DFT results

crystal & space group & system & functional & remark & result & measured \\
\hline
bare Ru(0001) & - & Si atom (in C2H6Si; bonded to 2 C, and to 3 Ru of the surface) of the adsorbed product of the step SiMe3* → SiMe2* + Me* (earlier: SiMe3(NMe2) dissociates at its bond to NMe2), coverage 0.99 per nm² & r2SCAN+rVV10 & the product may have lower forms & shortest bond length Si-C 1.89 Å; longest bond length Si-C 1.93 Å; shortest bond length Si-Ru (to the surface) 2.37 Å; longest bond length Si-Ru (to the surface) 2.64 Å; height above the adsorbate-free surface's top heavy atom 1.9 Å & - \\
Co & P63/mmc & (11-26) surface, unreconstructed, vicinal to (0001) & r2SCAN+rVV10 on rescaled PBEsol geometries & not checked against measurements & surface energy 3.0 J/m2 & Co (phase not stated): mean surface energy 2.282 J/m² (high temperature, printed temperature unit doubtful) \\
H penetration into Ir(111) & - & θ_H = 15.5 nm⁻² (9 atoms/cell), least-bound atom, IS: lowest subsurface minimum at depth ≤ 2.15 Å, FS: lowest minimum at depth 2.15–4.3 Å, rest of the adlayer still adsorbed & r2SCAN+rVV10 on rescaled rev-vdW-DF2 geometries & not checked against measurements & overall barrier (without zero-point energy) 0.56 eV & - \\
Mg-doped tetragonal (P42/nmc) Hf$_{0.5}$Zr$_{0.5}$O$_{2}$ with Mg on 3.12% of cation sites and compensating vacancies on 1.56% of O sites & - & on a (111) polar-phase template at +1% epitaxial strain, in its own energetically favored orientation, one Zr$_{16}$Hf$_{15}$MgO$_{63}$ quasirandom configuration & r2SCAN+rVV10 & the tetragonal cell is distorted, and is tetragonal only on average & density 8.025 g/cm³; effective polar phonon frequency 234 cm-1 & - \\
wurtzite Ga$_{0.75}$Sc$_{0.25}$N containing 12.5 at.% lanthanum relative to total cations & - & stress-free, Ga$_{30}$Sc$_{12}$La$_{6}$N$_{48}$ SQS supercell, one configuration & HSE06 & not checked against measurements & electromechanical coupling kt² 9.8 % & - \\
gallium arsenide & F$\bar{4}$3m & periodically ordered alloy containing 1 Al_Ga per 4 Ga lattice sites, Ga$_{3}$AlAs$_{4}$ (P$\bar{4}$3m), uncharged cell, pure shear stress on (111) along [11$\bar{2}$], other stresses zero & RPBE & not checked against measurements; another distortion may set in much earlier; earlier instabilities weren't tested & ideal shear strength (first peak of the true stress) 5.33 GPa; engineering shear strain at the peak stress 31.5 %; change in the ideal shear strength from the pure host's 0.6 % & - \\
hydroxylated α-Al$_{2}$O$_{3}$(0001) surface with 15.3 bridging OH groups per nm² & - & band of the bend of OH bonded to two Al (the 2nd highest in wavenumber of 3 such; one mode per cell) at the reacting site before the step O-H* + MoOCl4 → O-MoOCl3* + HCl, computational cell 1.4 nm² in area & GGA-PBEsol & such values missed their lab check in r2SCAN+rVV10; less sure, as it couples to atoms that were held & harmonic wavenumber 779 cm-1 & - \\
antiperovskite Sc$_{3}$InC & Pm$\bar{3}$m & cell and coordinates from the r²SCAN meta-GGA & r2SCAN + Boltzmann transport with a constant mean free path & this method missed its lab check; its Fermi surface is small, so slight doping could change this greatly & ordinary weak-field Hall coefficient at 295 K (negative if electron-like) -147 ×10⁻¹⁰ m³/C & - \\
O vacancy near the interface in HfO$_{2}$/SiO$_{2}$/Si(110) & - & in a-HfO$_{2}$, 1.5 Å from interface 2, the first SiO$_{2}$–HfO$_{2}$ interface, 3-fold Hf-coordinated site & r²SCAN & one site in one model; shallow levels aren't counted & stable charge with the Fermi level at the VBM of Si 1 e; stable charge with the Fermi level at the CBM of Si 0.00 e & - \\
Ni_Si in WSi$_{2}$(112) (tetragonal phase, Si termination, depth 0.5 Å) & - & - & rev-vdW-DF2 & this method missed its lab check on pure metals & substitution energy (Ni taken from ferromagnetic solid Ni, Si returned to solid Si) -0.04 eV; segregation energy (from the like site 4.4 Å deep, negative if this site is favored) -1.45 eV & - \\
isolated neutral Sb–Os atom pair & - & lowest electronic state found, unrestricted calculation & scalar-relativistic r2SCAN & spin-contaminated, so the true ground state's may differ & net number of unpaired spins (0.45 Å apart) 1; net number of unpaired spins (0.5 Å apart) 1; net number of unpaired spins (2.2 Å apart) 1 & - \\
Si–C bond cleavage by aqueous HF$_{2}$⁻ in the low-k organosilicate cluster model Si(OH)$_{3}$-CH$_{3}$ & - & associative alternative to the lowest reaction path identified, at 1 M etchant with 3 more explicit waters & r2SCAN-D4/SMD//B3LYP-D4 & this method missed its lab check & Gibbs energy barrier at 25 °C (largest rise from the reactants or any minimum reached first) 143.5 kJ/mol & - \\